First-principles data

- wurtzite aluminium nitride (No. 186), arsenic substituting for aluminum, charge -1, spin 1/2, about Cs symmetry, nucleus: Al with 4 N at 1.89 to 1.90 Å, 2.81 Å from the atom with the most spin, mean of 2 alike: DD-PBE0 on HSE06 geometries (remark: this charge is never the stable one) ²⁷Al quadrupolar coupling constant -1.68 MHz, net spin within the atom's Voronoi cell 0.040 electrons
- alpha-aluminium oxide, carbon substituting for aluminum, charge +3, spin 1, about C1 symmetry, nucleus: Al with 6 O at 1.83 to 1.99 Å, 1.88 Å from the atom with the most spin: DD-PBE0 on HSE06 geometries ²⁷Al quadrupolar coupling constant -2.40 MHz, net spin within the atom's Voronoi cell -0.009 electrons